Calculated properties

We ran r2SCAN+rVV10 shifted to the HSE06 gap on Na₈HfSb₄ (space group Fd3̄m, cubic) and found that its direct contribution to the absorption coefficient at 589 nm is 0.49 per μm and its ideal solar cell efficiency for a 0.5 μm thick absorber with direct absorption only is 17.5 %.
When ordered Ga₀.₈₇₅Al₀.₁₂₅P (space group F4̄3m, cubic) is calculated with r2SCAN shifted to the HSE06 gap, the direct contribution to the absorption coefficient at 589 nm is 0.00 per μm and the ideal solar cell efficiency for a 0.5 μm thick absorber with direct absorption only is 6.7 %.
When NiPt2S4 (space group Fd-3m) is calculated with r2SCAN shifted to the HSE06 gap, the direct contribution to the absorption coefficient at 589 nm is 78 per μm and the ideal solar cell efficiency for a 0.5 μm thick absorber with direct absorption only is 9.7 %.
We ran r2SCAN+rVV10 shifted to the HSE06 gap on Tl₂TcBr₆ (space group Fm3̄m, cubic) and found that its direct contribution to the absorption coefficient at 589 nm is 0.00 per μm and its ideal solar cell efficiency for a 0.5 μm thick absorber with direct absorption only is 8.4 %.
When manganese pyroantimonate (space group Fd3̄m, cubic) is calculated with r2SCAN+U shifted to the HSE06 gap, the direct contribution to the absorption coefficient at 589 nm is 0.13 per μm and the ideal solar cell efficiency for a 0.5 μm thick absorber with direct absorption only is 6.5 %.
We ran r2SCAN shifted to the HSE06 gap on NaInCr₄S₈ (space group F4̄3m, cubic) and found that its direct contribution to the absorption coefficient at 589 nm is 1.1 per μm and its ideal solar cell efficiency for a 0.5 μm thick absorber with direct absorption only is 18.1 %.
When half-Heusler LiAlSi is calculated with r2SCAN shifted to the HSE06 gap, the direct contribution to the absorption coefficient at 589 nm is 0.00 per μm and the ideal solar cell efficiency for a 0.5 μm thick absorber with direct absorption only is 1.5 %.
We ran r2SCAN+rVV10 shifted to the HSE06 gap on ordered Mg₀.₂₅Hg₀.₇₅Te (space group P4̄3m, cubic) and found that its direct contribution to the absorption coefficient at 589 nm is 10 per μm and its ideal solar cell efficiency for a 0.5 μm thick absorber with direct absorption only is 24.1 %.
We ran r2SCAN shifted to the HSE06 gap on LaRhZn4 (space group F-43m) and found that its direct contribution to the absorption coefficient at 589 nm is 100 per μm and its ideal solar cell efficiency for a 0.5 μm thick absorber with direct absorption only is 12.5 %.
When EuIrTlH6 (space group F-43m) is calculated with r2SCAN shifted to the HSE06 gap, the direct contribution to the absorption coefficient at 589 nm is 0.00 per μm and the ideal solar cell efficiency for a 0.5 μm thick absorber with direct absorption only is 19.5 %.
When Na2Po (space group Fm-3m) is calculated with r2SCAN shifted to the HSE06 gap with spin–orbit coupling, the direct contribution to the absorption coefficient at 589 nm is 5.6 per μm and the ideal solar cell efficiency for a 0.5 μm thick absorber with direct absorption only is 31.6 %.
When Rb2NaRuF6 (space group Fm-3m) is calculated with r2SCAN shifted to the HSE06 gap, the direct contribution to the absorption coefficient at 589 nm is 0.00 per μm and the ideal solar cell efficiency for a 0.5 μm thick absorber with direct absorption only is 0.2 %.
We ran r2SCAN shifted to the HSE06 gap on Ra₂YRuO₆ (space group Fm3̄m, cubic) and found that its direct contribution to the absorption coefficient at 589 nm is 0.00 per μm and its ideal solar cell efficiency for a 0.5 μm thick absorber with direct absorption only is 7.4 %.
When ullmannite-type IrSbSe (space group P213) is calculated with r2SCAN shifted to the HSE06 gap, the direct contribution to the absorption coefficient at 589 nm is 2.6 per μm and the ideal solar cell efficiency for a 0.5 μm thick absorber with direct absorption only is 19.3 %.
We ran r2SCAN+rVV10 shifted to the HSE06 gap on double perovskite Cs₂BiCuBr₆ and found that its direct contribution to the absorption coefficient at 589 nm is 0.00 per μm and its ideal solar cell efficiency for a 0.5 μm thick absorber with direct absorption only is 3.3 %.
We ran r2SCAN shifted to the HSE06 gap on spinel Yb₂MgS₄ and found that its direct contribution to the absorption coefficient at 589 nm is 0.00 per μm and its ideal solar cell efficiency for a 0.5 μm thick absorber with direct absorption only is 16.1 %.